[DFT-r2SCAN] AuReO4 in C2/c: electron DOS mass = 2.43 m_e, m*e along the lightest axis = 0.91 m_e, largest principal value of the conduction-band effective mass tensor = 6.93 m_e, energy separation to the next conduction band at the CBM = 0.59 eV, DOS effective mass md* for holes = 6.70 m_e, lowest hole effective mass in any crystal direction = 1.39 m_e
[r²SCAN+rVV10] CdCl2 in R-3m, no. 166: electron DOS mass = 0.378 m_e, m*e along the lightest axis = 0.368 m_e, largest principal value of the conduction-band effective mass tensor = 0.424 m_e, energy separation to the next conduction band at the CBM = 2.61 eV, DOS effective mass md* for holes = 11.72 m_e, lowest hole effective mass in any crystal direction = 1.048 m_e
[DFT-r2SCAN] RbZn4AsP2 in R-3m: electron DOS mass = 1.25 m_e, m*e along the lightest axis = 0.23 m_e, largest principal value of the conduction-band effective mass tensor = 0.93 m_e, energy separation to the next conduction band at the CBM = 0.53 eV, DOS effective mass md* for holes = 1.26 m_e, lowest hole effective mass in any crystal direction = 0.38 m_e
[DFT-r2SCAN] Ba2ZnTeO6 in R-3m: electron DOS mass = 0.40 m_e, m*e along the lightest axis = 0.34 m_e, largest principal value of the conduction-band effective mass tensor = 0.62 m_e, energy separation to the next conduction band at the CBM = 1.83 eV, DOS effective mass md* for holes = 7.17 m_e, lowest hole effective mass in any crystal direction = 2.10 m_e
[DFT-r2SCAN] AgCuS in Cmcm, no. 63: electron DOS mass = 1.019 m_e, m*e along the lightest axis = 0.549 m_e, largest principal value of the conduction-band effective mass tensor = 1.112 m_e, energy separation to the next conduction band at the CBM = 1.19 eV, DOS effective mass md* for holes = 0.742 m_e, lowest hole effective mass in any crystal direction = 0.242 m_e
[r²SCAN+rVV10] AgFeSe2 in P-4m2, no. 115: electron DOS mass = 2.49 m_e, m*e along the lightest axis = 1.85 m_e, largest principal value of the conduction-band effective mass tensor = 4.30 m_e, energy separation to the next conduction band at the CBM = 0.41 eV, DOS effective mass md* for holes = 2.65 m_e, lowest hole effective mass in any crystal direction = 0.66 m_e
[DFT-r2SCAN] ilmenite-type ZnGeO3 in R-3, no. 148: electron DOS mass = 0.26 m_e, m*e along the lightest axis = 0.26 m_e, largest principal value of the conduction-band effective mass tensor = 0.27 m_e, energy separation to the next conduction band at the CBM = 3.75 eV, DOS effective mass md* for holes = 10.91 m_e, lowest hole effective mass in any crystal direction = 1.82 m_e
[DFT-r2SCAN] BaGaSbO in Pmc21, no. 26: electron DOS mass = 1.18 m_e, m*e along the lightest axis = 0.18 m_e, largest principal value of the conduction-band effective mass tensor = 1.13 m_e, energy separation to the next conduction band at the CBM = 0.01 eV, DOS effective mass md* for holes = 0.87 m_e, lowest hole effective mass in any crystal direction = 0.10 m_e